Simulation summary

| formula | symmetry | theory | result |
|---|---|---|---|
| AlIn3NP2As | Pm | GFN1-xTB (tight binding) | volume 22.2 A^3/atom |
| ordered Mg0.5Hg0.5S | R3m | r²SCAN | electron effective mass 0.14 mₑ |